Within r2SCAN+rVV10, Pm-3m Ti3AlC(100) on Fm-3m MgO(100), fit 2 is found to have a shortest interfacial contact distance of 2.02 Å and an interface dipole of 2.18 eV.
Within r2SCAN+rVV10, an Im3̄m W(100)/Pm3̄m BaZrO₃(100) stack is found to have a shortest interfacial contact distance of 2.00 Å and an interface dipole of 1.31 eV.
a Cmcm TiSi₂(021)/Fm3̄m CdF₂(110) stack was studied in r2SCAN+rVV10, where its shortest interfacial contact distance equals 1.69 Å and its interface dipole equals 0.678 eV.
I4/mmm In(110) on P42/mnm SnO2(100), fit 4 was studied in r2SCAN+rVV10, where its shortest interfacial contact distance equals 2.16 Å and its interface dipole equals -1.82 eV.
Within r2SCAN+rVV10, a Cmcm ZrGe₂(010)/Fm3̄m MgO(100) stack is found to have a shortest interfacial contact distance of 2.24 Å and an interface dipole of 1.60 eV.
a Pnnm Pd₂B(010)/P4₂/mnm SnO₂(100) stack was studied in r2SCAN+rVV10, where its shortest interfacial contact distance equals 1.32 Å and its interface dipole equals -1.75 eV.
Within r2SCAN+rVV10, a Pm3̄m BaMoO₃(110)/Fm3̄m ThO₂(110) stack is found to have a shortest interfacial contact distance of 2.35 Å and an interface dipole of 1.52 eV.
an Im3̄m Mo(110)/P6₃mc AlN(101̄0) stack, lattice match 2 was studied in r2SCAN+rVV10, where its shortest interfacial contact distance equals 2.10 Å and its interface dipole equals 0.978 eV.